Calculated properties

the gas-phase reaction PbEt3 → PbEt2 + Et was studied in PBE0-D3(BJ), where its Pb-C distance to the leaving ligand in the reactant equals 2.283 Å, its total Wiberg-Mayer bond order to the leaving ligand equals 0.85, its relaxed force constant of the bond that breaks equals 141 N/m, its Bader charge on the leaving ligand in the reactant equals -0.27 e and its electronic dissociation energy to unrelaxed fragments equals 150 kJ/mol.